| Crystal | Symmetry | System | Theory | Remark | Result |
|---|---|---|---|---|---|
| GaCaLiF6(11-20) slab | P312 | 10.2 Å thick film | r²SCAN+D3(BJ)-ATM+SOC | - | ionization potential (IP) 8.8 eV |
| PtIrNb2Ca | Fmm2 | - | DFT-PBEsol | - | theoretical energy band gap 0.0 eV |
| hexagonal InGaO3 | P63/mmc | W substituting for In, 1 in 8 | DFT-PBEsol | doubtful: the moment doesn't fit the electron count, so bands are partly filled on this k-mesh | net μ_spin per cell 2.406 μ_B; maximum site-projected spin moment 1.194 μ_B |
| FeInB2O6 | R-3 | Mg atom occupying an In lattice site, substitution level 1/7 | r²SCAN+rVV10 | not the ground state | net μ_spin per cell 34 μ_B; maximum site-projected spin moment 4.104 μ_B |
| Co2RhMo(11-20) slab | P3m1 | 5.3 Å thick film | DFT-r2SCAN | - | electron work function 4.4 eV |
| AlNaCs2F6 | Fm-3m | - | MN12-SX | - | theoretical widest band gap in the vicinity of the Fermi level 9.161 eV; theoretical energy separation between the highest filled and lowest empty states 9.161 eV |
| Nb3Cu2 | I4/mmm | W substituting for Nb (next to 2 Cu and 12 Nb), 1 in 15 | AM05 | - | DOS near EF (about ±0.4 eV) 0.598 states/eV per atom |
| Zr3Co2Ga4 | P-6 | - | DFT-r2SCAN | - | DOS near EF (about ±0.4 eV) 0.509 states/eV per atom |
| Ti4SiC2Sb | P-6m2 | neutral Si-on-C antisite, 32-atom cell, from the pure elements | DFT-r2SCAN | - | formation enthalpy 3.3 eV |
| PtNa2S2 | Immm | - | DFT (LDA) | doubtful | me* 0.39 m_e |
| CsAg3F6 | P1 | neutral Ag interstitial, 30-atom cell | HISS | - | net μ_spin per cell 1 μ_B; maximum site-projected spin moment 0.687 μ_B |
| Ni3Ge(1 0 0) slab | I4/mmm | 5.4 Å thick film | rev-vdW-DF2 | doubtful: it includes the strain energy of another functional's geometry | surface energy per unit area 2.1 J m-2 |
| PdMgF4(0 1 0) slab | Cmmm | 6.7 Å thick film | DFT-PBEsol | - | DOS near EF (about ±0.2 eV) 1.165 states/eV per atom |
| Zr2Mg3(0001) slab | R-3m | 12.9 Å thick film | DFT-r2SCAN | - | electron work function 3.9 eV |
| Ag3Zn4Al4 | P-1 | (100) surface, 9.4 Å film | HSEsol | - | DOS near EF (about ±0.2 eV) 0.279 states/eV per atom |
| MoZnInF6 | P312 | (11-20) surface, 5.5 Å film | r²SCAN+rVV10 | doubtful: it includes the strain energy of another functional's geometry | surface energy per unit area 0.6 J m-2 |